First-principles data

Within r²SCAN, wurtzite GaN with B on 8.33% of the cation sites ((0001) film at +2% biaxial strain, one quasi-random Ga44B4N48 cell) (remark: not checked against measurements) is found to have a basal-plane static dielectric constant at fixed strain of 10.62 and a static dielectric constant along c at fixed strain of 11.13. Within PBEsol, wurtzite AlN co-doped with Zn (25% of cation sites) and Ge (25% of cation sites) (fully relaxed, single Al24Zn12Ge12N48 SQS) is found to have a basal-plane static dielectric constant at fixed strain of 9.89 and a static dielectric constant along c at fixed strain of 10.96.